Relaxed structures from a DFT study of Si on Sb's site at the Ga core of the 30° Shockley partial in GaSb (F-43m)

They can include metastable forms and reference structures, such as a clean host or a free molecule. Learned potentials proposed many of the starting structures, and made any amorphous part.

The defect in the dipole's cell (Ga288Sb287Si, charge -1), relaxed in r2SCAN:
576
Lattice="23.1983 -21.2788 1.0439 21.9976 21.2788 -0.9209 0 0 17.3492" pbc="T T T"
Sb 13.517 10.183 -0.388
Ga 31.074 11.061 -0.311
Sb 18.61 6.635 -0.197
Sb 26.137 6.599 -0.156
Ga 21.123 7.506 -0.161
Ga 28.625 7.494 -0.218
Sb 28.592 10.148 -0.225
Sb 21.09 10.163 -0.176
Ga 23.597 11.042 -0.171
Ga 16.044 11.054 -0.249
Sb 16.07 13.719 -0.219
Ga 26.093 14.587 -0.164
Sb 23.719 3.075 -0.074
Ga 26.222 3.938 -0.081
Ga 18.681 3.981 -0.124
Sb 23.594 13.7 -0.133
Ga 18.593 14.595 -0.143
Sb 26.12 17.244 -0.084
Sb 18.656 17.254 -0.053
Ga 21.178 18.153 -0.026
Sb 14.023 -0.481 0.149
Sb 21.36 -0.45 0.079
Ga 16.468 0.449 0.058
Ga 23.86 0.423 0.074
Ga 14.038 -3.144 0.304
Ga 29.077 -3.081 0.271
Sb 31.685 -7.486 0.44
Sb 34.22 -3.87 0.437
Ga 11.609 -6.829 0.502
Ga 34.206 -6.554 0.535
Sb 11.629 -4.215 0.509
Sb 9.078 -7.585 0.642
Ga 6.608 -3.13 0.773
Ga 36.765 -3.035 0.931
Sb 6.65 -0.451 0.934
Ga 4.213 0.483 1.047
Sb 44.592 -0.458 1.183
Ga 42.114 0.445 1.25
Sb 4.566 3.124 1.305
Sb 36.911 -0.389 1.41
Ga 7.122 3.994 1.374
Sb 7.179 6.655 1.478
Ga 37.306 4.05 1.626
Sb 37.349 6.689 1.66
Ga 9.717 7.508 1.691
Sb 12.363 3.047 1.831
Sb 34.823 3.213 1.83
Ga 32.356 7.555 1.802
Sb 32.339 10.196 1.828
Ga 12.256 11.104 1.753
Ga 14.871 3.976 1.949
Sb 14.814 6.636 1.862
Sb 29.885 6.622 1.939
Sb 17.314 10.176 1.934
Sb 10.369 -0.673 2.004
Ga 29.936 3.964 2.02
Sb 22.38 6.617 2.016
Ga 17.334 7.516 1.956
Ga 24.883 7.496 2.006
Sb 24.845 10.151 1.994
Ga 27.342 11.033 1.951
Ga 19.831 11.051 1.99
Sb 19.841 13.71 2.029
Sb 27.332 13.686 1.985
Ga 22.352 14.594 2.047
Sb 27.475 3.018 2.083
Sb 19.951 3.089 2.068
Ga 22.458 3.962 2.084
Sb 22.401 17.252 2.136
Ga 24.908 18.152 2.113
Sb 25.186 -0.444 2.226
Sb 32.475 -0.424 2.169
Ga 20.106 0.439 2.243
Ga 22.762 -17.264 2.35
Sb 17.616 -0.45 2.288
Ga 12.738 0.439 2.262
Sb 20.259 -18.167 2.384
Sb 22.831 -14.608 2.43
Ga 25.342 -13.719 2.441
Ga 22.832 -6.635 2.44
Sb 22.776 -3.983 2.369
Ga 17.756 -3.103 2.395
Ga 25.276 -3.093 2.386
Ga 27.736 0.348 2.366
Ga 17.842 -13.71 2.495
Sb 17.851 -11.06 2.521
Sb 25.369 -11.061 2.472
Ga 20.349 -10.174 2.473
Ga 27.883 -10.174 2.518
Sb 20.33 -7.522 2.455
Sb 27.877 -7.516 2.493
Ga 15.313 -6.663 2.536
Sb 15.274 -4.008 2.482
Sb 30.327 -3.945 2.507
Ga 32.84 -3.04 2.522
Ga 30.385 -6.603 2.581
Ga 10.338 -3.263 2.615
Sb 32.94 -11.09 2.685
Ga 12.846 -10.225 2.662
Sb 12.834 -7.582 2.694
Sb 35.474 -7.496 2.74
Ga 34.777 0.701 2.675
Ga 7.825 -6.715 2.828
Sb 7.842 -4.071 2.887
Ga 38.007 -6.651 2.982
Ga 8.112 0.455 2.993
Sb 38.059 -3.99 3.073
Ga 40.607 -3.127 3.168
Sb 3.048 -0.457 3.22
Ga 0.574 0.456 3.287
Sb 40.875 -0.471 3.401
Ga 38.402 0.391 3.506
Sb 8.433 3.072 3.529
Sb 38.532 3.083 3.737
Ga 36.101 7.549 3.848
Ga 11.001 3.888 3.923
Sb 10.996 6.579 3.893
Ga 33.598 4.146 3.99
Sb 33.581 6.759 3.982
Ga 13.518 7.504 4.004
Sb 13.518 10.183 3.95
Ga 31.093 11.051 4.022
Sb 18.603 6.628 4.142
Ga 28.635 7.511 4.111
Sb 28.598 10.164 4.109
Ga 16.042 11.062 4.09
Sb 16.059 13.729 4.123
Sb 31.193 3.044 4.158
Sb 16.156 3.09 4.161
Ga 18.674 3.971 4.216
Ga 26.229 3.956 4.226
Sb 26.144 6.613 4.169
Ga 21.117 7.504 4.176
Sb 21.09 10.162 4.16
Ga 23.598 11.044 4.167
Sb 23.605 13.704 4.203
Ga 18.584 14.597 4.201
Ga 26.108 14.593 4.172
Sb 26.157 17.254 4.249
Ga 31.083 0.335 4.318
Sb 23.73 3.075 4.256
Sb 18.637 17.255 4.296
Ga 21.157 18.152 4.319
Sb 21.404 -0.45 4.396
Si 28.827 -0.45 4.399
Ga 16.299 0.445 4.427
Ga 23.899 0.418 4.373
Sb 23.997 -18.159 4.511
Ga 26.518 -17.257 4.526
Ga 21.513 -3.102 4.527
Sb 13.796 -0.475 4.544
Ga 19.014 -17.273 4.572
Sb 19.081 -14.614 4.644
Sb 26.594 -14.6 4.613
Ga 21.58 -13.719 4.607
Sb 21.601 -11.061 4.638
Ga 24.108 -10.168 4.636
Sb 24.1 -7.512 4.616
Ga 19.075 -6.644 4.625
Ga 26.609 -6.611 4.642
Sb 19.021 -3.992 4.561
Sb 26.581 -3.958 4.561
Ga 14.011 -3.125 4.645
Ga 29.036 -2.866 4.583
Ga 29.118 -13.716 4.679
Sb 29.156 -11.052 4.701
Ga 16.6 -10.185 4.701
Sb 16.582 -7.535 4.69
Sb 14.115 -11.094 4.796
Ga 31.681 -10.164 4.824
Sb 31.693 -7.489 4.767
Ga 11.547 -6.653 4.848
Sb 34.233 -3.87 4.765
Ga 34.214 -6.553 4.867
Sb 11.524 -3.982 4.862
Sb 9.072 -7.578 4.979
Ga 6.668 -3.142 5.104
Ga 36.802 -3.082 5.246
Sb 6.916 -0.475 5.211
Ga 34.863 0.688 5.184
Ga 4.416 0.456 5.337
Sb 44.505 -0.458 5.553
Ga 42.025 0.448 5.633
Sb 4.594 3.114 5.631
Sb 37.16 -0.462 5.692
Ga 7.137 3.986 5.693
Sb 7.191 6.651 5.802
Ga 37.332 4.055 5.92
Sb 37.359 6.693 5.993
Ga 9.724 7.508 6.021
Sb 34.864 3.19 6.078
Ga 12.256 11.106 6.089
Sb 12.324 3.028 6.188
Sb 14.802 6.62 6.205
Ga 32.349 7.568 6.182
Sb 32.338 10.206 6.186
Ga 14.851 3.953 6.294
Ga 29.929 3.972 6.289
Sb 22.383 6.618 6.349
Sb 29.879 6.63 6.274
Ga 17.325 7.506 6.294
Ga 24.886 7.494 6.336
Sb 24.844 10.149 6.33
Sb 17.31 10.168 6.268
Ga 19.83 11.044 6.326
Ga 27.341 11.029 6.29
Sb 27.326 13.681 6.33
Sb 32.692 -0.381 6.373
Ga 27.682 0.357 6.362
Sb 27.466 3.035 6.39
Sb 19.957 3.09 6.401
Ga 22.462 3.963 6.408
Sb 19.846 13.704 6.361
Ga 22.357 14.593 6.38
Ga 24.917 18.157 6.436
Ga 20.134 0.439 6.536
Sb 22.411 17.251 6.462
Sb 17.651 -0.454 6.559
Sb 25.154 -0.445 6.563
Sb 20.243 -18.165 6.726
Ga 22.751 -17.262 6.691
Sb 22.775 -3.984 6.71
Ga 17.759 -3.107 6.718
Ga 25.275 -3.095 6.696
Sb 22.826 -14.606 6.769
Ga 17.85 -13.706 6.827
Ga 25.336 -13.709 6.78
Sb 25.37 -11.052 6.808
Ga 20.351 -10.173 6.812
Sb 20.329 -7.52 6.798
Sb 27.888 -7.503 6.823
Ga 22.83 -6.635 6.778
Sb 15.278 -4.012 6.801
Sb 30.349 -3.919 6.757
Ga 32.867 -3.004 6.846
Ga 12.571 0.423 6.763
Sb 17.853 -11.057 6.861
Ga 27.887 -10.163 6.856
Ga 15.32 -6.665 6.861
Ga 30.4 -6.582 6.895
Sb 32.942 -11.091 7.018
Ga 12.847 -10.227 6.963
Sb 12.838 -7.586 6.959
Sb 35.469 -7.495 7.079
Ga 10.307 -3.258 7.141
Ga 7.819 -6.726 7.172
Ga 38 -6.647 7.334
Sb 7.818 -4.085 7.261
Sb 38.041 -3.984 7.437
Ga 40.584 -3.116 7.519
Sb 3.105 -0.45 7.48
Ga 7.94 0.481 7.5
Ga 0.627 0.457 7.563
Sb 10.292 -0.666 7.753
Sb 40.761 -0.452 7.796
Ga 38.27 0.48 7.94
Sb 8.394 3.094 7.886
Sb 38.505 3.14 8.086
Sb 10.985 6.586 8.234
Ga 36.104 7.561 8.182
Ga 10.979 3.9 8.272
Ga 33.631 4.001 8.298
Sb 33.621 6.66 8.305
Ga 13.512 7.505 8.342
Sb 13.517 10.183 8.286
Ga 28.626 7.496 8.45
Sb 28.592 10.149 8.448
Ga 16.045 11.054 8.426
Ga 31.074 11.062 8.362
Ga 31.391 0.46 8.542
Sb 16.176 3.088 8.497
Sb 31.168 3.109 8.474
Ga 26.221 3.942 8.547
Ga 18.681 3.981 8.548
Sb 18.61 6.636 8.477
Sb 26.137 6.602 8.504
Ga 21.124 7.507 8.511
Sb 21.09 10.163 8.499
Ga 23.597 11.041 8.504
Sb 16.07 13.719 8.455
Sb 23.594 13.7 8.543
Ga 18.594 14.595 8.531
Ga 26.093 14.587 8.512
Sb 28.894 -0.443 8.641
Sb 23.719 3.078 8.593
Sb 26.12 17.244 8.591
Sb 18.657 17.254 8.619
Ga 21.179 18.153 8.649
Sb 21.362 -0.45 8.74
Ga 16.468 0.449 8.733
Ga 23.862 0.424 8.705
Sb 24.008 -18.159 8.838
Sb 14.023 -0.481 8.825
Ga 19.012 -17.269 8.917
Ga 26.529 -17.259 8.85
Sb 26.6 -14.602 8.94
Ga 21.577 -13.721 8.947
Sb 19.008 -3.986 8.9
Sb 26.562 -3.976 8.889
Ga 21.504 -3.101 8.862
Ga 29.079 -3.082 8.919
Sb 19.076 -14.611 8.985
Ga 29.126 -13.726 9.008
Sb 21.603 -11.063 8.976
Sb 29.157 -11.059 9.034
Ga 16.591 -10.186 9.039
Ga 24.108 -10.174 8.974
Sb 16.568 -7.533 9.03
Sb 24.099 -7.518 8.952
Ga 19.063 -6.641 8.964
Ga 26.61 -6.629 8.976
Ga 14.039 -3.144 8.979
Sb 14.094 -11.068 9.133
Sb 31.686 -7.485 9.095
Sb 34.221 -3.871 9.1
Ga 31.679 -10.164 9.156
Ga 11.609 -6.829 9.176
Ga 34.207 -6.554 9.207
Sb 11.629 -4.214 9.184
Sb 9.078 -7.584 9.316
Ga 6.608 -3.13 9.448
Ga 36.765 -3.038 9.603
Sb 6.649 -0.451 9.609
Ga 4.213 0.483 9.721
Sb 44.594 -0.458 9.856
Ga 42.117 0.445 9.92
Sb 4.566 3.125 9.979
Ga 7.122 3.994 10.049
Sb 36.931 -0.392 10.083
Sb 7.179 6.656 10.151
Ga 37.311 4.052 10.298
Sb 37.351 6.691 10.333
Ga 9.716 7.509 10.364
Ga 12.256 11.103 10.426
Sb 12.363 3.047 10.506
Sb 34.827 3.217 10.501
Sb 14.814 6.637 10.537
Ga 32.359 7.559 10.474
Sb 32.34 10.199 10.502
Ga 14.872 3.977 10.623
Sb 29.887 6.627 10.61
Ga 17.335 7.516 10.631
Sb 17.314 10.175 10.609
Ga 27.343 11.032 10.626
Sb 10.37 -0.673 10.68
Sb 19.951 3.089 10.74
Sb 27.467 3.077 10.736
Ga 22.456 3.963 10.749
Ga 29.951 3.968 10.674
Sb 22.381 6.618 10.689
Ga 24.886 7.489 10.675
Sb 24.846 10.147 10.667
Ga 19.831 11.05 10.665
Sb 19.841 13.71 10.704
Sb 27.332 13.685 10.66
Ga 22.353 14.593 10.723
Sb 32.515 -0.435 10.8
Ga 27.638 0.422 10.821
Sb 22.401 17.252 10.811
Ga 24.907 18.152 10.788
Sb 25.14 -0.455 10.882
Ga 12.739 0.439 10.938
Ga 20.114 0.439 10.91
Ga 22.762 -17.265 11.023
Sb 22.776 -3.985 11.041
Ga 25.283 -3.107 11.04
Sb 17.621 -0.449 10.961
Sb 20.26 -18.167 11.057
Sb 22.831 -14.609 11.104
Ga 25.342 -13.72 11.114
Sb 25.369 -11.063 11.145
Ga 20.35 -10.174 11.147
Sb 20.331 -7.521 11.129
Ga 22.833 -6.637 11.111
Sb 30.351 -3.973 11.142
Ga 17.759 -3.103 11.068
Ga 17.845 -13.709 11.169
Sb 17.852 -11.059 11.195
Ga 27.884 -10.178 11.191
Sb 27.878 -7.521 11.162
Ga 15.315 -6.661 11.21
Ga 30.394 -6.63 11.245
Sb 15.276 -4.006 11.156
Ga 32.861 -3.05 11.2
Ga 12.848 -10.223 11.336
Ga 10.338 -3.263 11.29
Ga 34.803 0.703 11.338
Sb 32.939 -11.089 11.355
Sb 12.835 -7.58 11.369
Sb 35.475 -7.497 11.411
Ga 7.825 -6.715 11.502
Sb 7.841 -4.071 11.562
Ga 38.009 -6.652 11.656
Sb 38.062 -3.991 11.744
Ga 8.112 0.455 11.668
Ga 40.611 -3.128 11.842
Sb 3.049 -0.458 11.895
Ga 0.574 0.456 11.962
Sb 40.887 -0.473 12.075
Ga 38.419 0.392 12.179
Sb 8.433 3.072 12.203
Sb 38.535 3.084 12.41
Ga 36.108 7.555 12.523
Ga 11 3.889 12.597
Sb 10.995 6.581 12.567
Sb 13.517 10.183 12.625
Ga 33.622 4.164 12.663
Sb 33.587 6.773 12.656
Ga 13.517 7.504 12.679
Ga 31.093 11.051 12.697
Sb 16.158 3.09 12.836
Sb 31.206 3.085 12.833
Sb 18.604 6.627 12.816
Sb 26.145 6.614 12.846
Ga 28.638 7.508 12.787
Sb 21.091 10.161 12.835
Sb 28.599 10.161 12.784
Ga 23.6 11.039 12.842
Ga 16.041 11.062 12.765
Sb 16.059 13.728 12.798
Ga 26.108 14.592 12.847
Sb 23.721 3.081 12.931
Ga 18.676 3.97 12.89
Ga 26.215 3.957 12.904
Ga 21.119 7.503 12.851
Sb 23.606 13.7 12.878
Ga 18.584 14.596 12.876
Sb 26.157 17.253 12.924
Ga 23.893 0.43 13.048
Ga 31.278 0.401 12.986
Sb 18.637 17.255 12.972
Ga 21.157 18.151 12.994
Sb 21.403 -0.451 13.071
Sb 28.806 -0.455 13.068
Ga 16.305 0.445 13.102
Sb 23.996 -18.159 13.186
Ga 19.017 -17.273 13.246
Ga 26.518 -17.258 13.2
Sb 19.023 -3.99 13.235
Sb 26.547 -3.992 13.239
Ga 21.517 -3.103 13.202
Sb 13.799 -0.475 13.219
Sb 19.081 -14.615 13.319
Sb 26.594 -14.601 13.287
Ga 21.58 -13.723 13.282
Sb 21.598 -11.065 13.313
Ga 24.105 -10.179 13.31
Sb 24.09 -7.524 13.291
Ga 19.077 -6.643 13.3
Ga 26.602 -6.645 13.318
Ga 14.012 -3.125 13.32
Ga 29.056 -3.098 13.278
Ga 29.118 -13.718 13.354
Sb 29.156 -11.055 13.375
Ga 16.603 -10.182 13.375
Sb 16.584 -7.532 13.364
Sb 31.696 -7.495 13.442
Sb 34.244 -3.877 13.44
Sb 14.118 -11.089 13.471
Ga 31.682 -10.171 13.499
Ga 11.547 -6.653 13.523
Ga 34.219 -6.561 13.542
Sb 11.524 -3.982 13.536
Sb 9.072 -7.578 13.653
Ga 6.668 -3.143 13.779
Ga 36.812 -3.082 13.92
Sb 6.916 -0.475 13.886
Ga 34.893 0.696 13.85
Ga 4.415 0.455 14.012
Sb 44.507 -0.458 14.23
Ga 42.027 0.447 14.311
Sb 4.594 3.113 14.306
Sb 37.179 -0.464 14.365
Ga 7.137 3.985 14.367
Sb 7.191 6.65 14.477
Ga 37.339 4.056 14.596
Sb 37.361 6.694 14.668
Ga 9.723 7.508 14.697
Sb 34.87 3.195 14.753
Ga 12.256 11.104 14.765
Sb 12.324 3.028 14.862
Sb 14.801 6.62 14.879
Ga 32.351 7.569 14.86
Sb 17.31 10.167 14.943
Sb 32.338 10.207 14.862
Ga 14.852 3.953 14.968
Ga 29.942 3.972 14.986
Sb 22.383 6.618 15.026
Sb 29.88 6.63 14.953
Ga 17.325 7.505 14.968
Ga 24.889 7.487 15.019
Sb 24.845 10.144 15.008
Ga 19.83 11.044 15
Ga 27.342 11.027 14.966
Sb 19.845 13.703 15.036
Sb 27.326 13.679 15.004
Sb 32.744 -0.377 15.093
Sb 19.957 3.089 15.078
Sb 27.459 3.076 15.085
Ga 22.461 3.963 15.093
Ga 22.357 14.591 15.053
Sb 22.411 17.251 15.136
Ga 24.917 18.157 15.111
Sb 17.655 -0.454 15.235
Ga 20.14 0.439 15.218
Ga 27.588 0.422 15.25
Sb 25.104 -0.459 15.256
Sb 20.244 -18.165 15.402
Ga 22.752 -17.264 15.367
Sb 22.825 -14.607 15.444
Sb 22.772 -3.987 15.388
Ga 17.761 -3.107 15.393
Ga 25.277 -3.11 15.394
Ga 12.572 0.423 15.437
Ga 17.852 -13.706 15.502
Ga 25.336 -13.712 15.455
Sb 17.854 -11.056 15.536
Sb 25.369 -11.055 15.484
Ga 20.351 -10.174 15.488
Ga 27.886 -10.17 15.533
Sb 20.328 -7.521 15.474
Sb 27.887 -7.51 15.504
Ga 15.32 -6.665 15.536
Ga 22.83 -6.639 15.455
Sb 15.279 -4.011 15.476
Sb 30.374 -3.951 15.483
Ga 32.889 -3.013 15.524
Ga 12.847 -10.227 15.638
Sb 12.838 -7.585 15.634
Ga 30.407 -6.613 15.582
Sb 32.941 -11.09 15.697
Sb 35.469 -7.496 15.757
Ga 7.819 -6.727 15.847
Ga 10.307 -3.259 15.815
Sb 7.818 -4.086 15.936
Ga 38 -6.648 16.009
Sb 38.041 -3.985 16.116
Ga 40.584 -3.116 16.195
Sb 3.104 -0.45 16.155
Ga 0.627 0.457 16.24
Ga 7.939 0.481 16.174
Sb 10.292 -0.666 16.426
Sb 40.76 -0.452 16.474
Ga 38.268 0.479 16.624
Sb 8.394 3.093 16.56
Sb 38.505 3.139 16.764
Ga 10.979 3.899 16.946
Sb 10.985 6.586 16.909
Ga 36.103 7.56 16.857
Ga 33.631 3.998 16.976
Sb 33.621 6.658 16.982
Ga 13.512 7.505 17.017
Ga 31.394 0.458 17.244
Sb 16.175 3.087 17.171
Sb 31.169 3.107 17.168
Sb 28.897 -0.435 17.416
Sb 24.008 -18.159 17.514
Ga 26.529 -17.26 17.526
Ga 21.502 -3.102 17.544
Ga 19.012 -17.269 17.593
Sb 26.599 -14.602 17.616
Ga 21.577 -13.721 17.622
Sb 24.098 -7.519 17.629
Ga 19.062 -6.641 17.64
Sb 19.007 -3.987 17.575
Sb 26.56 -3.976 17.583
Sb 19.076 -14.611 17.66
Ga 29.126 -13.727 17.684
Sb 21.602 -11.064 17.651
Sb 29.157 -11.06 17.712
Ga 16.591 -10.186 17.714
Ga 24.108 -10.174 17.65
Sb 16.567 -7.534 17.705
Ga 26.609 -6.63 17.656
Sb 14.094 -11.068 17.808
Ga 31.679 -10.165 17.837
